First-principles data

Compound  Space group  Method  Result
tetragonal Ra₄AuHg₂Tl  P4/mmm  PBE  magnetic moment per atom 0.00 Bohr magnetons per atom
cubic SrPt₆P₂  Pa3̄  r2SCAN  calculated band gap 0.00 eV